Calculated properties

We ran SCAN+rVV10 on Rb2TaCl3F (space group Immm) and found that its average DOS within approximately ±0.2 eV of the Fermi level is 0.603 states/eV per atom.

When Ni8Ga (space group I4/mmm) is calculated with HSE, the average DOS within approximately ±0.2 eV of the Fermi level is 0.238 states/eV per atom, the DOS spin polarization near EF is -17.84 % and the highest spin magnetic moment among all atomic sites is 0.833 μB.

When Ni3ZnAl2 (space group P4/mmm, tetragonal) is calculated with HSE, the average DOS within approximately ±0.2 eV of the Fermi level is 0.355 states/eV per atom, the G_VRH is 70.60 GPa, the VRH-averaged elastic modulus E is 184.9 GPa, the elastic stiffness constant C11 is 204.9 GPa, the elastic stiffness constant C12 is 156.1 GPa and the elastic stiffness constant C13 is 129.5 GPa.

We ran GGA-PBEsol on WN (space group Pm-3m, cubic) (+1% biaxial strain in the (001) plane) and found that its average DOS within approximately ±0.2 eV of the Fermi level is 0.293 states/eV per atom, its intraband plasma frequency ωp (isotropic average) is 5.496 eV, its unscreened plasma energy in the basal plane is 5.500 eV, its Drude plasma frequency for light polarized along c is 5.489 eV, its product of resistivity and electron mean free path, averaged over directions is 11.22 10⁻¹⁶ Ω m² and its product of resistivity and electron mean free path in the ab plane is 11.23 10⁻¹⁶ Ω m².